{"compound": "O(2×1)/Mo(110) with threefold-hollow adsorption at θ_O = 0.5", "system": "C atom (bonded to O and Ru, and to 3 Mo of the surface) of intact adsorbed RuCpEt(CO)2, surface coverage 0.89 nm⁻²", "method": "PBEsol ΔSCF on r2SCAN+rVV10 geometries", "remark": "not checked against measurements", "core-level C 1s binding-energy shift (relative to C bonded to O and Ru in gaseous RuCpEt(CO)2, after adding the adsorbate-free surface's work function) [eV]": -2.14}
{"compound": "amorphous HfO2 with a surface OH density of 6.7 nm⁻²", "system": "C atom (bonded to 2 N, and to Hf of the surface) of intact adsorbed 1,3-dimethylimidazol-2-ylidene, surface coverage 0.84 nm⁻²", "method": "r2SCAN ΔSCF on r2SCAN+rVV10 geometries", "remark": "not checked against measurements; one small patch, and a learned potential made the glass", "core-level C 1s binding-energy shift (relative to C bonded to 2 N in gaseous IMe) [eV]": 0.19, "initial-state part of the C 1s shift (relative to C bonded to 2 N in gaseous IMe) [eV]": 1.39, "final-state (screening) part of the C 1s shift (relative to C bonded to 2 N in gaseous IMe) [eV]": -1.20}